First-principles data

1. Mg3Pd5Cu in I4mm, spin-orbit: if heavy: r2SCAN r2SCAN electron-phonon resistivity at 300 K in the lowest-resistivity direction, including any SOC correction 4.52 μΩ·cm, resistivity along the most resistive direction divided by that along the least resistive (r²SCAN, any spin-orbit correction included) 1.15, electrical resistivity due to phonon scattering at 77 K in the Ziman approximation, using r2SCAN with any correction for spin-orbit interaction 0.88 μΩ·cm, d ln ρ_e-ph/dT at T = 300 K (r2SCAN, SOC-corrected where applicable) 0.354 % per K, Drude scattering time τ at 300 K 29.3 fs, r2SCAN plasma frequency 5.94 eV